First-principles data

Within RPBE//rev-vdW-DF2, the reaction Ru(CH2CHCHCH2)(PhEt)* → Ru(PhEt)* + CH2CHCHCH2* on Ru(10-15) precovered with 5.9 NH per nm² (1.69 nm² cell, PhEt: ethylbenzene) (remark: the layer rearranges into a higher form than its reference, and a lower one may exist; the search may have missed a lower arrangement of the layer; the reactant is unbound in this method, so this means little) is found to have an activation barrier from the adsorbed reactant of 0.41 eV.

a bilayer of MoSiGeN4 (N-Ge-N-Mo-N-Si-N from the bottom) on WSi2N4 sliding from AbBcBbA BcCaCcB to AbBcBbA CaAbAaC stacking (stacking listed bottom to top, anions in uppercase, layers strained to a common in-plane lattice constant) was studied in LDA (remark: not checked against measurements), where its peak interlayer shear stress (out of AbBcBbA BcCaCcB stacking) equals 537 MPa.

Within r2SCAN on HSE06 geometries, Nb on Hf's site next to interstitial N in monoclinic HfO2 in P21/c (charge -1, spin 1/2, about C1 symmetry, nucleus: Nb with 7 O at 2.00 to 2.33 Å and 1 N at 2.10 Å, part of the defect and with the most spin) (remark: transition-metal guests' couplings missed their lab check; this charge is never the stable one; much of the isotropic part may be the PAW potential's error; the PAW potential put a test molecule's isotropic part far off; the orbital term is left out, and may be large; in a test radical the isotropic part was over 25% off the all-electron value) is found to have an isotropic ⁹³Nb hyperfine coupling a of -277 MHz.

Within r2SCAN-D4//ωB97X-D3(BJ), NbI5 + SiH2Cl2 → Nb(SiHCl2)I4 + HI (silylation, gas phase) (remark: not checked against measurements) is found to have an activation enthalpy at 298 K (from separated reactants, singlet path) of 91.5 kJ/mol.

Within r2SCAN, F on O's site next to F on O's site in alpha-quartz GeO2 in P3121 (in its lowest form at each charge) (remark: not checked against measurements) is found to have a lowest principal value of the elastic dipole (positive if it expands the crystal) (charge 0) of -3.1 eV, a middle principal value of the elastic dipole (positive if it expands the crystal) (charge 0) of 3.1 eV and a highest principal value of the elastic dipole (positive if it expands the crystal) (charge 0) of 3.7 eV.

The recoil ejection of F from the surface of GaN(10-10) slab whose top Ga atoms each carry one F and whose top N atoms each carry one H (momentum imparted along the outward normal to the topmost atom, F, held to the surface by 1 F-Ga bond, 0.99 nm² surface cell at 0 K) was studied in PBEsol on r2SCAN geometries (remark: not checked against measurements), where its frozen-atom removal energy (to take neutral F far away with every atom frozen) equals 5.99 eV.

Within ωB97X-D3(BJ), the transition state of the gas-phase abstraction Ru(Me-amd)2(CO)2 + CH3 → Ru(CH3NC(CH3)NCH2)(Me-amd)(CO)2 + CH4 (doublet path; Me-amd: N,N'-dimethylacetamidinate) is found to have a magnitude of the imaginary frequency of 1443 cm-1, a total Hirshfeld charge on the first reactant's atoms of 0.04 e and a net spin population on the first reactant's atoms of 0.43.

A surface Ta atom (bonded to 5 N, and to 2 C of the adsorbate; 0.7 Å below the adsorbate-free surface's top heavy atom) beside intact adsorbed CoCp2 on distorted, bare (100) slab of cubic TaN (adsorption density 0.65 nm⁻²) was studied in r2SCAN+rVV10 (remark: the thin slab distorts; the surface is metastable, as it has a lower form; partly dissociated, with a bond stretched by over 18%), where its shortest bond length Ta-N equals 2.20 Å, its longest bond length Ta-N equals 2.25 Å, its shortest bond length Ta-C (to the adsorbate) equals 2.72 Å and its longest bond length Ta-C (to the adsorbate) equals 2.74 Å.

Within RPBE on r2SCAN geometries, one impact of a neutral 5 eV Cl atom on a-SiO2 with F (reconstructed) (impacting along the normal, in-plane distances 0.56 Å from F (1.4 Å below the top) and 0.92 Å from Si (2.3 Å below the top), at 0 K, when the force on the projectile peaks) (remark: not checked against measurements; one trajectory, not a mean; a learned potential made the glass) is found to have a potential energy (relative to the slab at rest and the projectile far away) of 2.38 eV.

A Mg dopant on an Al site neighboring a Ca dopant on an Al site (Mg_Al–Ca_Al) in AlN (charge -1, spin 1/2, about Cs symmetry, nucleus: N with 4 Al at 1.86 to 1.91 Å, 2.8 Å from the atom with the most spin, mean of 2 alike) was studied in r2SCAN on HSE06 geometries (remark: in a test radical the isotropic part was over 25% off the all-electron value), where its isotropic ¹⁴N hyperfine coupling a equals 4.78 MHz and its axial ¹⁴N hyperfine coupling b (A∥ = a + 2b) equals 3.00 MHz.

Cu on Y's site in cubic Y2O3 in Ia-3 (on the Y site with 6 O neighbours at a mean 2.28 Å, net spin 2 μB at charge 0 and 1 μB at charge -1, in a metastable form at charge 0) was studied in HISS (remark: this method missed its lab check), where its transition level above valence band (0/-1) equals 1.76 eV and its transition level below conduction band (0/-1) equals 4.66 eV.

An ordered monolayer of the alcohol C10H5F17O (R-OH → RO* + H*, R = 1H,1H,2H,2H-perfluorodecyl, H* on a surface anion) on adsorbate-free anatase TiO2(101) (molecular coverage 2.58 nm⁻², 1 per periodic cell) was studied in BEEF-vdW on rev-vdW-DF2 geometries (remark: not checked against measurements; protons moved, so the layer isn't quite the equation's product), where its reaction energy per molecule (from the uncoated surface and the gas, negative if favourable) equals -1.57 eV.